Simulation summary

compound; space group; system; method; remark; Zr-91 spin-dipolar hyperfine constant A_dip (A∥ = A_iso + 2A_dip) [MHz]
monoclinic ZrO₂; P2₁/c; hydrogen at an interstitial site adjacent to fluorine at an interstitial site (Hᵢ–Fᵢ), charge +1, spin 1/2, about C1 symmetry, nucleus: Zr with 7 O at 2.06 to 2.27 Å, 3.06 Å from the atom with the most spin; PBEsol on HSE06 geometries; the isotropic part lacks core polarization; -0.20